C, Al migration by the interstitial mechanism, diamond-cubic, charge +3 / CCSD(T) embedded in RPA+ / ΔE_m for three-dimensional migration 1.95 eV
SiC (space group P63mc), migration of the O(C)–V(C) pair, 4H, neutral charge state / HSE / ΔE_m for migration in the (0 0 1) plane 3.27 eV / highest solute-jump saddle-point energy E_sp 2.79 eV
ZrO2, migration of the S(O)–V(O) pair, monoclinic, 2+ charge state / r²SCAN (remark: this method missed its lab check) / ΔE_m for migration in the (1 0 0) plane 2.34 eV
GaAs, migration of the Hf(Ga)–V(Ga) pair, 2- charge state / r²SCAN / ΔE_m for 3D migration 1.94 eV / highest solute-jump saddle-point energy E_sp 0.49 eV
GaN, Co hopping between interstitial positions, 1+ charge state, unpaired electrons: 2 / RPA+ on HSE06's orbitals (remark: this method missed its lab check) / ΔE_m for migration in the (0 0 1) plane 1.26 eV
HfO2, Sn hopping between interstitial positions, monoclinic, neutral charge state / CCSD(T) embedded in RPA+ (remark: this method missed its lab check) / migration energy along the [1 0 1] direction 2.30 eV
ZnSe, Ta hopping between interstitial positions, 2+ charge state, unpaired electrons: 3 / r²SCAN (remark: If the spin changes on the way, to 1 unpaired electrons, the barrier in r2SCAN could be as low as 1.30 eV; this method missed its lab check) / ΔE_m for three-dimensional migration 1.67 eV
Ni, migration of the Co(Ni)–V(Ni) pair / r²SCAN / ΔE_m for 3D migration 1.24 eV / highest solute-jump saddle-point energy E_sp 1.15 eV / diffusivity activation energy E_A 2.75 eV / single-vacancy formation energy 1.52 eV / E_b(sol–vac) (attraction positive) 0.01 eV [measured: Ni (Fm-3m): activation energy of diffusion 68.3 kcal/mol, or 2.96 eV (for Co, low concentration)]
Gd3Sc5O12 (space group Ia-3d), Gd hopping between interstitial positions, ion charge: 3, path: the easiest / r2SCAN on a learned potential's paths / migration energy ΔE_m 1.84 eV
BaZrWO6 (space group P-31c), Ba migration by the vacancy mechanism, charge: 2, path: the easiest / r2SCAN on a learned potential's paths / migration energy ΔE_m 1.92 eV
Rb6Cl5 (space group C2/m), Cl hopping between interstitial positions, ion charge: -1, path: the easiest / r2SCAN+rVV10 on a learned potential's paths / migration energy ΔE_m 2.00 eV
stannite Cu2CdSnS4, vacancy-mediated Cu self-diffusion, ion charge: 1, path: the easiest / HSE06 on a learned potential's paths / migration energy ΔE_m 1.14 eV